formula	symmetry	system	functional	result
CuGd3O6	P-1, #2	temperature: 300	Boltzmann equation in the hybrid HSE06	average phonon linewidth-to-frequency ratio at 300 K from the Boltzmann transport equation with HSE06 2.73 %; ratio of coherences' conductivity κC to total lattice thermal conductivity at 300 K (Boltzmann equation, HSE06) 14.01 %
Ge2Te3	P-31m	temperature: 300	Boltzmann equation in the hybrid HSE06+D3	average phonon linewidth-to-frequency ratio at 300 K from the Boltzmann transport equation with HSE06 2.32 %; ratio of coherences' conductivity κC to total lattice thermal conductivity at 300 K (Boltzmann equation, HSE06) 6.71 %
YAgCs2Br6	I4/m, #87	temperature: 300	Boltzmann equation in the hybrid HSE06	average phonon linewidth-to-frequency ratio at 300 K from the Boltzmann transport equation with HSE06 32.84 %
V3SnO9	Cc, #9	temperature: 300	Boltzmann equation in the hybrid HSE06	average phonon linewidth-to-frequency ratio at 300 K from the Boltzmann transport equation with HSE06 2.12 %; ratio of coherences' conductivity κC to total lattice thermal conductivity at 300 K (Boltzmann equation, HSE06) 9.55 %